First-principles data

Task: estimate the r2SCAN+rVV10 result for a freestanding (100)-oriented antipolar Pbca Hf₀.₅Zr₀.₅O₂ thin film with a thickness of 5 cation layers (indices based on a 10.0 × 5.2 × 5.1 Å unit cell, layered Hf/Zr ordering, bare surfaces) (remark: the same calculation in HSE06 missed its lab check; the k-mesh can miss a band edge).
Answer: bulk-referenced ionization potential on the side with the higher vacuum level 8.11 eV and ionization energy from the bulk VBM at the surface with the lower vacuum level 7.82 eV

Task: estimate the one-shot HSE06 on r2SCAN+rVV10 orbitals and geometries result for a Pca2_1 HfO₂ (101) slab in vacuum (8 cation layers) (1×2 slab, polar c axis, 1 added F⁻ at the positive face and as many F on O sites at the negative face per 73 Å² cell) (remark: this method missed its lab check; the k-mesh can miss a band edge).
Answer: depth of the bulk valence band maximum below the vacuum level of the positive polar face 7.18 eV and bulk-referenced ionization potential of the negatively polarized surface 8.66 eV

Task: estimate the r2SCAN+rVV10 result for a Pca2_1 ZrO₂ (010) slab in vacuum (6 cation layers) (polar axis: c, adsorbate: O as peroxide, atoms added per face per cell: 1, cell area: 27 Å²) (remark: the same calculation in HSE06 missed its lab check; the k-mesh can miss a band edge).
Answer: ionisation energy from the bulk band edge (mean of both faces) 7.68 eV